Simulation summary

Formula; Case; Functional; Remark; Result
amorphous In-Ga-Zn oxide (In:Ga:Zn = 3:1:2); "In atom (neighbours O at 2.10, 2.10, 2.10, 2.13 and 2.24 Å; nearest metal Zn at 3.10 Å; 4.71 Å from the defect) at an O vacancy (charge +1; the missing O was bonded to 2 In and 1 Ga; nearest metals Ga at 1.7 Å, In at 2.1 Å, In at 2.4 Å, Ga at 3.4 Å and Zn at 3.5 Å)"; LAK on r2SCAN geometries; "a learned potential made the glass; this form is never the stable one in HSE06"; "net s spin on the atom (in its PAW sphere) 0.004 electrons; net p spin on the atom (in its PAW sphere) 0.004 electrons; net d spin on the atom (in its PAW sphere) 0.001 electrons"
amorphous gallium zinc oxide with an atomic Ga:Zn ratio of 1:1; "Ga atom (neighbours O at 1.87, 1.92, 1.95, 1.95 and 1.97 Å; nearest metal Ga at 2.87 Å; 4.58 Å from the defect) at an O vacancy (charge +1; the missing O was bonded to 3 Ga; nearest metals Ga at 1.6 Å, Ga at 1.9 Å, Ga at 2.7 Å, Zn at 3.2 Å and Zn at 3.2 Å)"; HSE06 on r2SCAN geometries; "a learned potential made the glass; this form is never the stable one in HSE06"; "net s spin on the atom (in its PAW sphere) 0.001 electrons; net p spin on the atom (in its PAW sphere) 0.002 electrons; net d spin on the atom (in its PAW sphere) 0.001 electrons"
amorphous InGaZnO4; "In atom (neighbours O at 2.09, 2.10, 2.14, 2.15 and 2.20 Å; nearest metal In at 3.23 Å; 2.67 Å from the defect) at interstitial H (charge 0; as H on metal; nearest metals Zn at 1.9 Å, In at 2.7 Å, Ga at 2.9 Å, Ga at 3.2 Å and In at 3.2 Å)"; r²SCAN; "a learned potential made the glass; the structure isn't a minimum in HSE06; this form is never the stable one in HSE06"; "net s spin on the atom (in its PAW sphere) -0.003 electrons; net p spin on the atom (in its PAW sphere) -0.002 electrons; net d spin on the atom (in its PAW sphere) 0.003 electrons"
amorphous indium zinc oxide with an atomic In:Zn ratio of 2:1; "O atom (neighbours In at 2.10 Å (which has 6 O), In at 2.18 Å (6 O), In at 2.23 Å (6 O); 2.8 Å from the defect) at an O vacancy (charge +1; the missing O was bonded to 3 In; nearest metals In at 2.0 Å, In at 2.1 Å, In at 2.9 Å, In at 3.2 Å and In at 3.7 Å)"; LAK on r2SCAN geometries; "a learned potential made the glass; it may ionize in a larger cell; this form is never the stable one in HSE06"; "net s spin on the atom (in its PAW sphere) 0.007 electrons; net p spin on the atom (in its PAW sphere) 0.038 electrons"
amorphous In-Ga-Zn-O (In:Ga:Zn = 1:3:6); "Zn atom (neighbours O at 1.89, 1.95, 1.97 and 1.99 Å; nearest metal In at 2.88 Å; 6.0 Å from the defect) at an O vacancy holding one H (charge 0; as H on metal; the missing O was bonded to 1 Ga and 3 Zn; nearest metals Zn at 1.5 Å, Ga at 2.1 Å, Zn at 2.6 Å, Zn at 3.1 Å and Ga at 3.2 Å)"; HSE06 on r2SCAN geometries; "a learned potential made the glass; this form is never the stable one in HSE06"; "net s spin on the atom (in its PAW sphere) 0.002 electrons; net p spin on the atom (in its PAW sphere) 0.003 electrons; net d spin on the atom (in its PAW sphere) 0.001 electrons"
amorphous indium gallium oxide with an atomic In:Ga ratio of 1:2; "Ga atom (neighbours O at 1.87, 1.88, 1.90, 1.96 and 2.12 Å; nearest metal Ga at 2.93 Å; 2.51 Å from the defect) at interstitial H (charge 0; as H on metal; nearest metals Ga at 2.1 Å, Ga at 2.5 Å, In at 2.5 Å, Ga at 2.6 Å and Ga at 3.1 Å)"; LAK on r2SCAN geometries; "a learned potential made the glass; this form is never the stable one in HSE06"; "net s spin on the atom (in its PAW sphere) -0.002 electrons; net p spin on the atom (in its PAW sphere) -0.003 electrons; net d spin on the atom (in its PAW sphere) 0.001 electrons"
amorphous In-Ga-Zn-O (In:Ga:Zn = 3:2:1); "Ga atom (neighbours O at 1.82, 1.87 and 1.94 Å; nearest metal Zn at 2.80 Å; 2.2 Å from the defect) with the most spin in its sphere at an O vacancy (charge +1; the missing O was bonded to 1 In and 2 Ga; nearest metals In at 2.1 Å, Ga at 2.2 Å, Ga at 2.4 Å, Ga at 3.2 Å and In at 3.8 Å)"; LAK on r2SCAN geometries; "a learned potential made the glass; this form is never the stable one in HSE06"; "net s spin on the atom (in its PAW sphere) 0.165 electrons; net p spin on the atom (in its PAW sphere) 0.125 electrons; net d spin on the atom (in its PAW sphere) -0.004 electrons"
amorphous In-Ga-Zn-O (In:Ga:Zn = 5:1:6); "Zn atom (neighbours O at 1.91, 1.94, 1.96 and 2.37 Å; nearest metal Zn at 2.72 Å; 3.84 Å from the defect) at an O vacancy holding one H (charge 0; as H on metal; the missing O was bonded to 3 In and 1 Zn; nearest metals Zn at 1.9 Å, In at 2.5 Å, Zn at 2.6 Å, In at 2.6 Å and In at 2.8 Å)"; r²SCAN; "a learned potential made the glass; the structure isn't a minimum in HSE06; it may ionize in a larger cell; this form is never the stable one in HSE06"; "net s spin on the atom (in its PAW sphere) 0.024 electrons; net p spin on the atom (in its PAW sphere) 0.020 electrons; net d spin on the atom (in its PAW sphere) 0.007 electrons"